DFT results

crystal & symmetry & system & theory & remark & result \\
\hline
tetragonal Ca-Mg-Ag compound Ca4MgAg3 & P4/mmm & - & r2SCAN+SOC & - & electronic density of states near the Fermi level (within about 0.4 eV) 0.698 states/eV per atom \\
FeCoPt2 & I4/mmm & (100) surface, 9.4 Å film & LDA & doubtful: it includes the strain energy of another functional's geometry & γ_surf 2.76 J/m^2 \\
monoclinic iron oxide (Fe5O8) & C2/m & (1 0 0) surface plane, t_film = 4.8 Å & r²SCAN & - & spin polarisation in the vicinity of the Fermi level -99.20 %; largest atomic spin magnetic moment 3.426 μ_B \\
MgScNi & - & (001) film, about 8 Å thick (on the ordered crystal's own axes), with Zn for the outermost Mg & PBEsol & - & average nearest-neighbor distance 2.513 Å; thickness between the outermost atoms 5.588 Å; distance from a substituted site to the nearest host atom in the film 2.458 Å \\